{"formula": "pristine W(110)", "case": "one impact of a neutral 5 eV F atom, incident along the normal, aimed at a point 0.1 Å from the highest W atom, on a line that passes 0.10 Å from W at the top and 1.48 Å from W 2.1 Å below the top, slab at 0 K, depths below the host's highest atom, negative above it", "xc": "r²SCAN molecular dynamics", "remark": "one trajectory, not a mean", "depth of the incident particle at 1.1 fs [Å]": -3.11, "depth of the incident particle at 8.3 fs [Å]": -2.48, "depth of the incident particle at 14.9 fs [Å]": -1.84, "depth of the incident particle at 21.4 fs [Å]": -1.39, "depth of the incident particle at 26.1 fs [Å]": -1.60, "depth of the incident particle at 33.5 fs [Å]": -2.23}
{"formula": "Si(100)-(2×1), with one F on each dimer atom", "case": "one impact of a neutral 25 eV Ar atom, incident along the normal, on a line that passes 1.31 Å from Si 2.5 Å below the top and 0.63 Å from Si 3.9 Å below the top, slab at 0 K, depths below the host's highest atom, negative above it", "xc": "r²SCAN molecular dynamics", "remark": "one trajectory, not a mean", "depth of the incident particle at 1.2 fs [Å]": -3.99, "depth of the incident particle at 7.1 fs [Å]": -3.34, "depth of the incident particle at 13 fs [Å]": -2.69, "depth of the incident particle at 19 fs [Å]": -2.04, "depth of the incident particle at 25.1 fs [Å]": -1.39, "depth of the incident particle at 31.3 fs [Å]": -0.74}